First-principles data

r²SCAN + Landauer transport predicts that Ni at the Σ11 (113)[1$\bar{1}$0] symmetric tilt grain boundary in fcc Rh (on Rh sites, solute coverage 8.35 atoms/nm²) (remark: this method missed its lab check on pure metals' clean boundaries; what a magnetic solute adds depends strongly on the functional; the functionals differ on the solute's moment; may not be converged) has a specific resistance of one spin channel alone (spin up) of 0.754 fΩ m² and a specific resistance of one spin channel alone (spin down) of 0.594 fΩ m².
LDA + Landauer transport predicts that the Σ3 (112) twin boundary in B20 CoSi (remark: the same calculation in r2SCAN missed its lab check on pure metals' clean boundaries; sensitive to the cell, as the crystal has few channels; its magnetic state is unsure) has a specific resistance of one spin channel alone (spin up) of 39.9 fΩ m² and a specific resistance of one spin channel alone (spin down) of 39.9 fΩ m².
LDA + Landauer transport gives Mn substituting for Co at the Σ11 (113)[1$\bar{1}$0] symmetric tilt grain boundary in fluorite CoSi$_{2}$ (solute coverage 1.07 atoms/nm²) (remark: the same calculation in r2SCAN missed its lab check on pure metals' clean boundaries; the functionals differ widely on the added resistance; what a magnetic solute adds depends strongly on the functional; the functionals differ on the solute's moment; may not be converged) a specific resistance of one spin channel alone (spin up) of 3.72 fΩ m² and a specific resistance of one spin channel alone (spin down) of 3.71 fΩ m².
r²SCAN + Landauer transport gives the fcc Cu Σ9 (221)[1$\bar{1}$0] symmetrical tilt grain boundary containing Mn (on Cu sites, solute coverage 2.61 atoms/nm²) (remark: this method missed its lab check on pure metals' clean boundaries; the functionals differ widely on the added resistance; what a magnetic solute adds depends strongly on the functional; may not be converged) a specific resistance of one spin channel alone (spin up) of 0.481 fΩ m² and a specific resistance of one spin channel alone (spin down) of 0.642 fΩ m².
LDA + Landauer transport gives the Σ37 (610)[001] symmetric tilt grain boundary in CsCl-type RuAl (remark: the same calculation in r2SCAN missed its lab check on pure metals' clean boundaries; its magnetic state is unsure) a specific resistance of one spin channel alone (spin up) of 1.16 fΩ m² and a specific resistance of one spin channel alone (spin down) of 1.16 fΩ m².
LDA + Landauer transport gives Mn at the Σ9 (114)[1-10] symmetric tilt grain boundary in bcc Mo (substituting for Mo, 2.37 solute atoms per nm²) (remark: the same calculation in r2SCAN missed its lab check on pure metals' clean boundaries; what a magnetic solute adds depends strongly on the functional; the functionals differ on the solute's moment; may not be converged; its magnetic state is unsure) a specific resistance of one spin channel alone (spin up) of 1.63 fΩ m² and a specific resistance of one spin channel alone (spin down) of 1.63 fΩ m².
r²SCAN + Landauer transport gives the Σ19 (331)[1-10] symmetric tilt grain boundary in rock-salt TiN (remark: this method missed its lab check on pure metals' clean boundaries; may not be converged) a specific resistance of one spin channel alone (spin up) of 1.73 fΩ m² and a specific resistance of one spin channel alone (spin down) of 1.90 fΩ m².
LDA + Landauer transport gives Co guest atoms at the symmetric (11$\bar{2}$4)[1$\bar{1}$00] tilt boundary of hcp Ru (on Ru sites, solute coverage 3.1 atoms/nm²) (remark: the same calculation in r2SCAN missed its lab check on pure metals' clean boundaries; the functionals differ widely on the added resistance; what a magnetic solute adds depends strongly on the functional; the functionals differ on the solute's moment; may not be converged; its magnetic state is unsure) a specific resistance of one spin channel alone (spin up) of 1.44 fΩ m² and a specific resistance of one spin channel alone (spin down) of 1.44 fΩ m².
r²SCAN + Landauer transport predicts that Mn substituting for Al at the (211) twin boundary in θ-CuAl2 (solute coverage 1.36 atoms/nm²) (remark: this method missed its lab check on pure metals' clean boundaries; may include another fault beside the boundary; what a magnetic solute adds depends strongly on the functional; may not be converged) has a specific resistance of one spin channel alone (spin up) of 2.10 fΩ m² and a specific resistance of one spin channel alone (spin down) of 1.99 fΩ m².
r²SCAN + Landauer transport predicts that the Σ9 (114)[1-10] symmetric tilt grain boundary in rock-salt HfN (remark: this method missed its lab check on pure metals' clean boundaries; may not be converged) has a specific resistance of one spin channel alone (spin up) of 4.76 fΩ m² and a specific resistance of one spin channel alone (spin down) of 4.93 fΩ m².
PBEsol + Landauer transport gives Mn substituting for Al at the Σ5 (210)[001] symmetric tilt grain boundary in L12 Al3Sc (0.89 solute atoms per nm²) (remark: the same calculation in r2SCAN missed its lab check on pure metals' clean boundaries; what a magnetic solute adds depends strongly on the functional; may not be converged) a specific resistance of one spin channel alone (spin up) of 4.06 fΩ m² and a specific resistance of one spin channel alone (spin down) of 3.56 fΩ m².
r²SCAN + Landauer transport predicts that the Si-terminated fluorite CoSi2(111) / B20 CoSi(001) junction (listed bottom to top, common cell with 5:3 surface unit cells, peak strain 2.5%, successive crystals' close-packed directions rotated 7°) (remark: this method missed its lab check on sharp joins of pure metals; an idealized interface; sensitive to the cell, as the crystal has few channels) has a specific resistance of one spin channel alone (spin up) of 67.5 fΩ m² and a specific resistance of one spin channel alone (spin down) of 46.5 fΩ m².
PBEsol + Landauer transport gives Co substituting for Al at the Σ3 (112)[1-10] symmetric tilt grain boundary in CsCl-type NiAl (1.24 solute atoms per nm²) (remark: the same calculation in r2SCAN missed its lab check on pure metals' clean boundaries; the functionals differ widely on the added resistance; what a magnetic solute adds depends strongly on the functional; may not be converged) a specific resistance of one spin channel alone (spin up) of 0.668 fΩ m² and a specific resistance of one spin channel alone (spin down) of 0.998 fΩ m².
LDA + Landauer transport predicts that the B20 CoSi(001) / 7 atomic planes of Ta-terminated rock-salt TaN(111) / B20 CoSi(001) junction (bottom layer first, near-coincidence cell with 5, 12 and 5 surface unit cells, strain no more than 2.7%, twist angles between neighbouring crystals' close-packed directions θ$_{1}$ = 7°, θ$_{2}$ = 7°) (remark: the same calculation in r2SCAN missed its lab check on sharp joins of pure metals; an idealized interface; may not be converged; sensitive to the cell, as the crystal has few channels; its magnetic state is unsure) has a specific resistance of one spin channel alone (spin up) of 59.2 fΩ m² and a specific resistance of one spin channel alone (spin down) of 59.2 fΩ m².
LDA + Landauer transport predicts that the body-centred cubic Mo(110) / melt-quenched MoO$_{3}$ / body-centred cubic Mo(110) structure with a MoO$_{3}$ thickness near 7 Å (3 small samples computed, value for the lowest in energy, bottom layer written first and top layer last, close-packed atomic rows parallel) (remark: the same calculation in r2SCAN missed its lab check on sharp joins of pure metals; a learned potential made the glass; the film has reacted with the leads; its magnetic state is unsure) has a specific resistance of one spin channel alone (spin up) of 8.91 fΩ m² and a specific resistance of one spin channel alone (spin down) of 8.64 fΩ m².
PBEsol + Landauer transport gives hcp Ti (22$\bar{4}$1)[1$\bar{1}$00] symmetric tilt boundary (remark: the same calculation in r2SCAN missed its lab check; its magnetic state is unsure) a specific resistance of one spin channel alone (spin up) of 1.81 fΩ m² and a specific resistance of one spin channel alone (spin down) of 1.81 fΩ m².